Calculated properties

r²SCAN run on SrLa₇Cu₄Sn₄O₂₄ (space group #6), (011) facet finished: surface energy = 1.12 J/m²
r²SCAN+rVV10 run on Hf₂NbIn (space group #63), (110) facet finished: surface energy = 1.91 J/m²
r²SCAN run on Sc2Zr3N4 (space group P-3m1), (10-12) surface finished: surface energy = 1.71 J/m²
r²SCAN run on Ag₂MgGeSe₄ (space group #82), (103) facet finished: surface energy = 0.46 J/m²
r²SCAN+rVV10 run on chromium germanium tritelluride (space group #148), (0001) facet finished: surface energy = 0.15 J/m²
r²SCAN run on Fe₄Ni₅ (space group #123), (201) facet finished: surface energy = 2.53 J/m²
GGA-PBEsol run on Zr₅Al₃N (space group #193), (101̄1) facet finished: surface energy = 1.99 J/m²
r²SCAN+rVV10 run on La4N3F (space group Cmmm), (130) surface finished: surface energy = 1.12 J/m²